{"formula": "NbW2", "sg": "I4/mmm, tetragonal", "xc": "PET-OMAD-S (machine-learned potential)", "mean atomic volume [Å3/atom]": 16.3}